First-principles data

Calculations on Ca2In17 (space group R-3m, #166) with r2SCAN yield a crystallographic density D_x of 6.57 g/cm^3.

Experiment gives Ba2TiSi2O8 (P4bm) a shear modulus of 43.3 GPa (fresnoite, 298 K, isotropic average), a density of 4.45 g/cm³ (fresnoite, single crystal, synthetic) and a bulk modulus of 56.9 GPa (fresnoite, 298 K, adiabatic, constant electric field). Calculations on Ba2TiSi2O8 (space group P4bm) with r2SCAN yield a rigidity modulus of 40.8 GPa, a modulus of elasticity of 106 GPa, a Poisson's ratio σ of 0.30, a crystallographic density D_x of 4.41 g/cm^3, a bulk modulus of 82.7 GPa and an elastic anisotropy (universal index) of 1.2.

With r2SCAN, we obtain for LaMgPt (space group P-62m, #189) an ε_2 at 3 eV excluding the intraband (Drude) term of 7.4 and an ε_2 at 5 eV excluding the intraband (Drude) term of 7.0.

Calculations on NaMgBr3 (space group P-6c2) with r2SCAN+rVV10 yield a V/N of 26.8 Å³/atom.

With r2SCAN, we obtain for Mn2Pt5Cu (space group I4/mmm, #139) a resistivity–mean free path product along the worst axis of 14.3 ×10⁻¹⁶ Ω m² and a spin polarization of the current of 32 %.

With r2SCAN, we obtain for Ni4Au2Sn7 (space group C2/m, #12) an ε_2 at 0.5 eV excluding the intraband (Drude) term of 79, an ε_2 at 0.75 eV excluding the intraband (Drude) term of 47, an ε_2 at 1 eV excluding the intraband (Drude) term of 33, an ε_2 at 1.25 eV excluding the intraband (Drude) term of 31, an ε_2 at 1.5 eV excluding the intraband (Drude) term of 28 and an ε_2 at 2 eV excluding the intraband (Drude) term of 24.

With r2SCAN, we obtain for Sc8CuGa2 (space group C2/m, #12) a rigidity modulus of 32.1 GPa, a modulus of elasticity of 83.2 GPa, a Poisson's ratio σ of 0.30, a crystallographic density D_x of 3.99 g/cm^3, a bulk modulus of 66.8 GPa and an elastic anisotropy (universal index) of 1.4.

With r2SCAN, we obtain for Mg5Pd3Ag (space group P63/mcm) a V/N of 17.1 Å³/atom.